Computed values

Compound & Symmetry & Method & Magnitude of the longitudinal piezoelectric coefficient d_33 along c [pC/N] \\
\hline
beta-lithium phosphate & - & r2SCAN, for one domain at 0 K & 6.1 \\
MgGa2SnN4 & I-42m & r2SCAN, for one domain at 0 K & 0.0 \\
B3 beryllium telluride & - & r2SCAN, for one domain at 0 K & 0.0 \\
calcium manganese selenide Ca4MnSe5 & I-4, No. 82 & r2SCAN+rVV10, for one domain at 0 K & 0.0 \\
barium iron fluoride BaFeF4 & Cmc21, No. 36 & r2SCAN+rVV10, for one domain at 0 K & 1.1 \\
indium aluminum nitride In2AlN3 & Cmc21, No. 36 & r2SCAN, for one domain at 0 K & 7.4 \\
Ni2FeSbO6 & R3 & r2SCAN+U, for one domain at 0 K & 0.4 \\
ordered Cd0.8Zn0.2S & Cmc21, No. 36 & r2SCAN, for one domain at 0 K & 8.1 \\
Be3Si9B36C & R3m, No. 160 & r2SCAN, for one domain at 0 K & 0.4 \\
ZnTe & F-43m & PBEsol, for one domain at 0 K & 0.0 \\
CoNa2GeO4 & Pmn21, No. 31 & r2SCAN+U, for one domain at 0 K & 16.3 \\
cesium vanadium fluoride Cs3VF8 & P63mc, No. 186 & r2SCAN+U, for one domain at 0 K & 16.0 \\
Sr2BeSi2O7 & P-421m & r2SCAN, for one domain at 0 K & 0.0 \\
melilite-type CoSr2Ge2O7 & - & r2SCAN+U, for one domain at 0 K & 0.0 \\
calcium manganese sulfide Ca4MnS5 & I-4, No. 82 & r2SCAN+rVV10, for one domain at 0 K & 0.0 \\
Sr-åkermanite (strontium magnesium disilicate) & P-421m, No. 113 & r2SCAN, for one domain at 0 K & 0.0 \\
sillenite Bi12GeO20 & - & r2SCAN, for one domain at 0 K & 0.0 \\
Sc2TiO5 & Cmc21 & r2SCAN, for one domain at 0 K & 0.0 \\
chalcopyrite copper gallium telluride & - & r2SCAN, for one domain at 0 K & 0.0 \\
MnGa2Se4 & I-4 & r2SCAN+rVV10, for one domain at 0 K & 0.0 \\
gadolinium gallium oxide Gd3GaO6 & Cmc21, No. 36 & r2SCAN, for one domain at 0 K & 1.2 \\
wurtzite-stannite ZnAg2GeS4 & - & r2SCAN, for one domain at 0 K & 5.0 \\
wurtzite MgTe & P63mc & r2SCAN+rVV10, for one domain at 0 K & 7.4 \\
In2TeS2 & I41md & r2SCAN+rVV10, for one domain at 0 K & 8.4 \\
ZnBaGeSe4 & Ama2, No. 40 & r2SCAN, for one domain at 0 K & 0.4 \\
zinc-blende aluminum arsenide & - & r2SCAN, for one domain at 0 K & 0.0 \\
Zn3MnS4 & P3m1 & r2SCAN+rVV10, for one domain at 0 K & 2.6 \\
magnesium manganese telluride Mg4MnTe5 & I-4, No. 82 & r2SCAN+rVV10, for one domain at 0 K & 0.0 \\
orthorhombic magnesium germanium nitride & Pna21, No. 33 & r2SCAN, for one domain at 0 K & 6.1 \\
yttrium iron oxide Y3FeO6 & Cmc21, No. 36 & r2SCAN+U, for one domain at 0 K & 1.0 \\
ZnInAlSe4 & I-4 & r2SCAN, for one domain at 0 K & 0.0 \\
neodymium aluminum oxide Nd3AlO6 & Cmc21, No. 36 & r2SCAN, for one domain at 0 K & 0.8 \\